Computed values

formula	system	functional	remark	result
Ge(100)-(2×1) with 0.5 ML OH and 0.5 ML H, one of each per dimer, every OH on the same side of the dimer row	reaction O-H* + ZrCp(NMe2)3 → O-Zr(C5H5)(NMe2)2* + HNMe2 (first ligand exchange), 1.28 nm² simulation cell	RPBE//r²SCAN+rVV10	r2SCAN+rVV10 missed its lab check on barriers; no saddle was found; the barrier from the intact adsorbed state is unknown	overall barrier (largest rise from any state to a later one, desorption included) 0.00 eV
(0001)-oriented α-Al₂O₃ with a hydroxylated surface, 15.3 bridge-bonded OH per nm²	reaction O-H* + CoCp(CO)2 → O-Co(CO)2* + CpH (first ligand exchange), 1.37 nm² simulation cell	RPBE//r²SCAN+rVV10	r2SCAN+rVV10 missed its lab check on barriers; includes a rearrangement after desorption	overall barrier (largest rise from any state to a later one, desorption included) 3.20 eV
AlOF (amorphous)	ligand transfer F* + Ga(CH3)3 → CH3* + GaF(CH3)2, which hands CH3 to a top Al atom (originally bonded to 4 F and 2 O), in-plane supercell area: 1.39 nm2	rev-vdW-DF2//r²SCAN+rVV10	r2SCAN+rVV10 missed its lab check on barriers; a higher saddle may lie on the way; a lower path may exist; a more strongly bound state lies off this path; one site of one small amorphous model; the barrier may be largely the molecule's release from another site; the ligand ends on another atom; the starting site has a lower form	overall barrier (largest rise from any state to a later one, desorption included) 1.48 eV
α-cristobalite SiO₂(101) slab with 4.9 single Si–OH groups per square nanometer of surface	reaction O-Y(C5H5)2* + H2O → O-Y(C5H5)(OH)* + CpH (co-reactant's ligand exchange; following O-H* + YCp3 → O-Y(C5H5)2* + CpH; the grafted Y is bonded to one O and one OH of the surface), computational cell spanning 1.63 nm^2	RPBE//r²SCAN+rVV10	r2SCAN+rVV10 missed its lab check on barriers; the path ends above the lowest product, and the step's own rise may be far lower	overall barrier (largest rise from any state to a later one, desorption included) 0.97 eV
outward O diffusion at the C49-TiSi₂(021) surface with Si termination	axes a < c < b, the most weakly bound atom of an adsorbed layer of 4.9 O atoms/nm² (4 per cell), with the others left on the surface, from its most stable site up to 2.37 Å deep to that on the surface	r²SCAN+rVV10 on rescaled rev-vdW-DF2 geometries	not checked against measurements; the real surface would probably be partly covered by its own adatoms	overall barrier (without zero-point energy) 0.29 eV
H penetration into hexagonal MoSi₂ through its Si-terminated (101̄1) surface	starting at the energetically preferred surface site and ending at the preferred site in the first 2.15 Å below the surface, 1.4 H atoms/nm²	r²SCAN+rVV10 on rescaled rev-vdW-DF2 geometries	not checked against measurements	overall barrier (without zero-point energy) 1.20 eV
chlorinated monoclinic HfO2(-111), with 9.2 Cl per nm²	ligand transfer Cl* + HI → I* + HCl, which hands I to a top Hf atom (originally bonded to 4 O and 3 Cl), 1.31 nm² cell	rev-vdW-DF2//r²SCAN+rVV10	r2SCAN+rVV10 missed its lab check on barriers; a lower path may exist; includes the strain of a crowded layer; the product has a lower form; the saddle may be that of another motion	overall barrier (largest rise from any state to a later one, desorption included) 1.75 eV
boron outdiffusion at the copper (110) surface	1.8 B atoms/nm², from the lowest-energy site at a depth of 2.15–4.3 Å to the lowest-energy site within 2.15 Å below the surface	r²SCAN+rVV10 on rescaled rev-vdW-DF2 geometries	not checked against measurements	overall barrier (without zero-point energy) 0.45 eV
(010) surface of fluorinated β-Ga₂O₃, 11.6 F atoms/nm²	ligand transfer F* + SiCl2(CH3)2 → Cl* + SiFCl(CH3)2, which hands Cl to a top Ga atom (originally bonded to 3 F and 2 O), in-plane supercell area: 1.37 nm2	HSE06-D3(BJ)//r²SCAN+rVV10	r2SCAN+rVV10 missed its lab check on barriers; a more strongly bound state lies off this path; the ligand ends on another atom; the surface is metastable, as it has a lower form	overall barrier (largest rise from any state to a later one, desorption included) 0.38 eV
outward diffusion of C at the Mo(111) surface	1.9 C atoms/nm², from its most stable site up to 2.15 Å deep to that on the surface	r²SCAN+rVV10 on rescaled rev-vdW-DF2 geometries	the same calculation in rev-vdW-DF2 missed its lab check	overall barrier (without zero-point energy) 1.53 eV
fivefold site of GaF₃(011̄2)	ligand transfer F* + Ga(NMe2)3 → NMe2* + GaF(NMe2)2, which hands NMe2 to a top Ga atom (originally bonded to 5 F), in-plane supercell area: 2.01 nm2	rev-vdW-DF2//r²SCAN+rVV10	r2SCAN+rVV10 missed its lab check on barriers; a higher saddle may lie on the way; a lower path may exist; other bonds change too; the saddle may be that of another motion	overall barrier (largest rise from any state to a later one, desorption included) 2.38 eV